Computed values

| Formula | Space group | Theory | Remark | E_form [eV atom⁻¹] | experimental value |
|---|---|---|---|---|---|
| Ba2Pt6AlP | R-3m | SOGGA | doubtful: it includes the strain energy of another functional's geometry | -0.73 | - |
| Ir7NiSn3Ge | Cm | PBEsol | - | -0.02 | - |
| Hf4CuZn | P4/mmm | PBEsol | - | -0.17 | - |
| Zr3Fe2CoGa3 | P-6 | MACE-MPA-0 (machine-learned potential) | - | -0.44 | - |
| CaPb2Te3 | P-3m1 | SOGGA | - | -0.74 | - |
| Ti2PtGe2 | P4/mbm | GAM | - | -0.57 | - |
| VCr3Fe10 | Amm2 | r²SCAN | doubtful | 0.08 | - |
| Ba5Zn3Cd3 | P-6m2 | PET-OMat-S (machine-learned potential) | - | -0.23 | - |
| CaYS2 | P63/mmc | PBEsol | - | -2.13 | - |
| CrMo3Fe2 | Amm2 | MACE-MPA-0 (machine-learned potential) | - | 0.11 | - |
| AuAgIn | I4mm | LDA | doubtful: it includes the strain energy of another functional's geometry | -0.10 | - |
| SrCuSn2 | Cmcm | PBEsol | - | -0.47 | - |
| monoclinic Y2O3 | - | r²SCAN | - | -3.85 | Y2O3 (Ia-3): formation enthalpy = -1907 kJ/mol (298 K) |
| HfZr5FeAs2 | Amm2 | PET-OMat-S (machine-learned potential) | - | -0.67 | - |
| Hf3C2O | C2/m | PBEsol | - | -1.65 | - |
| U2SiGeO8 | I-4 | r²SCAN | doubtful: it includes the strain energy of another functional's geometry | -3.04 | - |
| Ba6SiGeO2 | I-42m | MACE-MPA-0 (machine-learned potential) | - | -1.28 | - |
| Cu4MoWSe8 | I-4m2 | r2SCAN+rVV10 | - | -0.38 | - |
| Hf2PSe2 | R-3m | r²SCAN | doubtful: it includes the strain energy of another functional's geometry | -1.50 | - |
| Sb2AsTe2 | C2/m | MACE-MPA-0 (machine-learned potential) | doubtful: it includes the strain energy of another functional's geometry | -0.06 | - |
| Cs2SeS2 | Cmc2_1 | HSE06 | - | -0.90 | - |
| ordered SiSe0.5S0.5 | P1 | r²SCAN | doubtful: it includes the strain energy of another functional's geometry | -0.42 | - |
| HfTi2Se6 | P-31m | rVV10 | - | -1.14 | - |
| Cs2Cu2CrTe4 | C2/m | PBEsol | - | -0.45 | - |
| Sc6HfTi3N8 | Cm | HSE06 | - | -1.75 | - |
| Ba3La3AsP2Se3 | Cm | MS2 | doubtful: it includes the strain energy of another functional's geometry | -1.84 | - |
| Mg3PtPd | Cmcm | r²SCAN | - | -0.69 | - |
| BaSr2Nb2O8 | R3m | PBEsol | - | -2.97 | - |
| RhPt8Al2 | C2/m | HSE06 | doubtful: it includes the strain energy of another functional's geometry | -0.57 | - |
| La4Au6CuAgAl8 | I-42m | GAM | - | -0.20 | - |
| WMoS3Te | Pm | r2SCAN+D3(BJ) | - | -0.78 | - |
| PdNi2Ge2 | Pm | r2SCAN+rVV10 | - | -0.30 | - |